Within MACE-MPA-0 (machine-learned potential), MgBa$_{2}$ (I4/mcm) is found to have an elastic constant C44 of 4.90 GPa.
Within PET-OMat-S (machine-learned potential), Ca$_{3}$S$_{2}$Se (P$\bar{6}$m2) is found to have a lowest optical phonon at the zone centre (negative if imaginary) of 97.49 cm⁻¹.
ScLaSb$_{2}$O$_{6}$ (R3m) was studied in HSE06 hybrid DFT, where its calculated band gap equals 4.58 eV.
Within GGA-PBEsol, W on the Nb site (W$_{\mathrm{Nb}}$) in Al$_{6}$NbTa (Cmmm) (-0.75% biaxial strain in the (010) plane ({001} in the parent tetragonal cell), 1/4 doping) is found to have a density of states within about 0.4 eV of the Fermi level of 0.183 states/eV per atom.